Simulation summary

We ran HSE06 (partly with r2SCAN force constants) + T-matrix and Boltzmann transport on substitutional lead on the zinc site in indium gallium zinc oxide (R3m, No. 160) (ordered cell, q = +2, no phonon-electron scattering, n_def = 1e20 cm⁻³, isotropic average) (remark: the same calculation in r2SCAN missed its lab check on dopants that give free carriers; the real, disordered material conducts heat much less well) and found that its lattice thermal conductivity at 300 K (with only the defect's mass change) is 18.2 W/(m K). We ran PBEsol (partly with r2SCAN force constants) + T-matrix and Boltzmann transport on a fluorine interstitial in 4H-silicon carbide (4H polytype, +1 charge state, defect concentration 1×10²⁰ cm⁻³, free-carrier scattering neglected, directionally averaged) (remark: the same calculation in r2SCAN missed its lab check on dopants that give free carriers; the defect's scattering is probably a little low; rough, as an atom is too loosely held to be harmonic) and found that its lattice thermal conductivity at 300 K (with only the defect's force-constant change, as if it had no mass) is 259 W/(m K).